DFT results

IrBe [No. 221]; r2SCAN meta-GGA; density: 15.48 g/cm³; cohesive energy: 6.04 eV/atom; states at Fermi level: 0.566 per eV per atom
RbCr$_{2}$F$_{6}$ [No. 10]; r²SCAN+U (remark: the magnetic order is undecided); net moment: 0.78 μB per atom
Na$_{3}$WO$_{3}$N [No. 31]; r²SCAN+rVV10; net moment: 0.00 μB per atom
Zn$_{3}$Fe$_{3}$O$_{8}$ [No. 12]; r²SCAN+U; states at Fermi level: 0.16 per eV per atom
dimanganese trioxide (Mn$_{2}$O$_{3}$) [No. 43]; r²SCAN+U+rVV10; calculated least direct gap: 1.24 eV [experiment: Mn2O3 (ζ, perovskite, P-1): band gap = 0.45 eV (direct)]
U$_{3}$Sb$_{4}$Te$_{2}$ [No. 71]; DFT (PBE); density: 9.11 g/cm³; energy above competing phases: 140 meV/atom; cohesive energy: 4.15 eV/atom; states at Fermi level: 1.52 per eV per atom
CrRu$_{2}$O$_{6}$ [No. 136]; DFT (PBEsol); largest atomic moment: 1.44 μB; magnetisation: 0.00 T; size of the spin polarisation at Fermi level: 0.0 %; lead of parallel spins over the best other order: -17 meV per magnetic atom
Ba$_{2}$AuAlSi$_{2}$ [No. 187]; r2SCAN meta-GGA; density: 5.53 g/cm³; states at Fermi level: 0.627 per eV per atom